According to LAK, IrPt2PdSi4 (space group #6) has a mean density of states in a window of roughly ±0.2 eV centred on EF of 0.214 states/eV per atom. At the SevenNet-l3i5 (machine-learned potential) level, Ru3Pt2PdNi6 (space group #25) shows a cell volume per atom of 12.9 Å³/atom. According to HSE06, alpha-NiMoO4 (biaxially strained by +2.4% in the (001) plane) has a longest Ni bond length in the first coordination shell of 2.146 Å and an out-of-plane strain normal to (001) of -1.934 %. At the LDA level, Mg3CdPbSeTe4 (space group #8) (remark: doubtful) shows a me* of 0.52 m_0. According to r²SCAN, Ag2O3 (space group Fdd2) has a calculated VBM–CBM gap of 0.67 eV. According to r2SCAN0, C4H6O2Se2 (space group #2) has a calculated VBM–CBM gap of 3.73 eV. At the r²SCAN level, CoAu5In2Bi2 (space group #156) shows an a-axis length of 4.486 Å, a lattice parameter c of 12.55 Å, a ρ of 12.84 g/cm^3, an average nearest-neighbor distance of 2.751 Å, a shortest Au nearest-neighbour distance of 2.731 Å and a longest Au bond length in the first coordination shell of 3.524 Å. At the PET-OMat-S (machine-learned potential) level, Na3Ba3As2Bi (space group #189) (under an applied pressure of 3 GPa) shows a cell volume per atom of 30.1 Å³/atom. According to r²SCAN, TaPt3 (space group #221) (biaxially strained by -1% in the (110) plane) has a mean density of states in a window of roughly ±0.2 eV centred on EF of 1.172 states/eV per atom, a ⟨vF⟩ of 2.656 10⁵ m/s, a ΔE vs. the undeformed cell of 2.719 meV per atom and an average in-plane stress (tensile positive) of -2.693 GPa. According to LDA, Lu4NO3 (space group #221) has a cell volume per atom of 12.3 Å³/atom. At the HSE06 level, Ba4As2S (space group #227) shows a calculated VBM–CBM gap of 1.53 eV. At the HSE06+D3(BJ) level, Sn4SeS3Te4 (space group Cm) shows a calculated VBM–CBM gap of 0.00 eV. According to r²SCAN, NbSTe (space group #74) has a formation energy from the elements of -0.52 eV atom⁻¹. At the LDA level, CoPtNi2Si4 (space group #38) (Amm2-ordered, unlike-pair fraction 60%) shows a mean density of states in a window of roughly ±0.4 eV centred on EF of 0.405 states/eV per atom. At the vdW-DF-C09 level, Na2SiMoN4 (space group #82) (biaxially strained by +3% in the (001) plane) shows a calculated minimum direct energy gap of 2.389 eV. According to r²SCAN, MgTaCo2 (space group #225) (in the MgTaRu2 lattice) has a magnetic moment of 0.25 μB/atom.